Simulation summary

compound, system, method, remark, result
amorphous InGaZnO4, "O atom (bonded to 1 In, 1 Ga and 1 Zn at 1.86 to 2.10 Å), no defects, quench #1", r²SCAN, such values missed their lab check; a learned potential made the glass, oxygen-17 quadrupolar coupling C_Q 4.30 MHz; asymmetry parameter of the nuclear quadrupole interaction 0.49
amorphous In-Ga-Zn oxide (In:Ga:Zn = 1:1:4), "O atom (bonded to 2 Ga and 1 Zn; 2.81 Å from the defect) at interstitial H (charge -1; as H on metal; nearest metals Ga at 1.5 Å, In at 2.3 Å, Zn at 2.5 Å, Zn at 2.5 Å and Zn at 3.1 Å)", HSE06 on r2SCAN geometries, such values missed their lab check; a learned potential made the glass; usually not the lowest form at this charge; includes a lasting rearrangement of the glass, oxygen-17 quadrupolar coupling C_Q 5.05 MHz
"amorphous multicomponent oxide with In, Ga and Zn cations in a mole ratio of 1:2:1", "O atom (bonded to 2 Ga and 1 Zn at 1.84 to 1.94 Å) (the higher in coupling of 2 such), no defects, quench #4", LAK on r2SCAN geometries, such values missed their lab check; a learned potential made the glass, oxygen-17 quadrupolar coupling C_Q 5.14 MHz
amorphous In-Ga-Zn oxide (In:Ga:Zn = 3:1:2), "O atom (bonded to 1 In, 1 Ga and 2 Zn; 3.56 Å from the defect) at interstitial H (charge -1; as a hydroxyl; nearest metals Ga at 2.4 Å, In at 2.6 Å, Zn at 2.7 Å, In at 2.7 Å and In at 2.9 Å)", HSE06 on r2SCAN geometries, "such values missed their lab check; a learned potential made the glass; metals trap two of the electrons, and in HSE06 such forms are almost never as stable as charge +1; includes a lasting rearrangement of the glass", oxygen-17 quadrupolar coupling C_Q -2.09 MHz
amorphous In-Ga-Zn oxide (In:Ga:Zn = 2:1:1), "O atom (bonded to 1 In and 2 Ga; 3.51 Å from the defect) at an O vacancy (charge 0; the missing O was bonded to 1 In and 2 Ga; nearest metals Ga at 1.6 Å, Ga at 1.6 Å, In at 2.1 Å, Zn at 3.2 Å and In at 3.2 Å)", HSE06 on r2SCAN geometries, such values missed their lab check; a learned potential made the glass, oxygen-17 quadrupolar coupling C_Q 4.88 MHz
"amorphous multicomponent oxide with In, Ga and Zn cations in a mole ratio of 5:1:6", "O atom (bonded to 1 In, 1 Ga and 2 Zn; 2.61 Å from the defect) at an O vacancy holding one H (charge -1; as H on metal; the missing O was bonded to 2 In and 2 Zn; nearest metals Zn at 1.9 Å, In at 2.1 Å, In at 2.1 Å, Zn at 2.5 Å and In at 3.2 Å)", HSE06 on r2SCAN geometries, "such values missed their lab check; a learned potential made the glass; it may ionize in a larger cell; metals trap two of the electrons, and in HSE06 such forms are almost never as stable as charge +1", oxygen-17 quadrupolar coupling C_Q 2.18 MHz